Simulation summary

DFT-HSE06 gives the point defect Vac_Sn[0] in a sheet of SnSe2 (36-atom supercell) an ionization energy of 6.23 eV.

rev-vdW-DF2 gives GeSb2Se2Te2 (space group R3m) a volume of 28.5 A^3/atom.